Computed values

crystal; case; method; remark; C 1s binding energy (referenced to the vacuum level of the adsorbate-free surface, calibrated to one measured line) [eV]
amorphous SiO2 with 4.1 OH groups/nm²; "C atom (in C3H8HfN; bonded to 3 H and C) of the adsorbed product of the step O-H* + (O)2Hf(NEtMe)2* → (O)3Hf(NEtMe)* + HNEtMe (earlier: Hf(NEtMe)4 binds at O-H and loses NEtMe as HNEtMe, then the grafted group loses NEtMe as HNEtMe to another O-H), coverage = 0.69/nm2"; r2SCAN ΔSCF on r2SCAN+rVV10 geometries; "its lab check passed, but had no case like this; one small patch, and a learned potential made the glass; the surface is metastable, as it has a lower form; the product may have lower forms"; 290.44